First-principles data

At the LDA level, a (11-20)-oriented surface of trigonal AlCaAs (space group P3m1) (5.9 Å film) (remark: doubtful: it includes the strain energy of another functional's geometry) shows a surface energy of 0.87 J/m2.
At the PBE level, a neutral Cu antisite on the Ag site in orthorhombic CuAgO (space group Cmme) (24-atom cell) shows a mean outward shift of the defect site's first shell of neighbours of -0.279 Å and a largest shift of a host atom of 0.282 Å.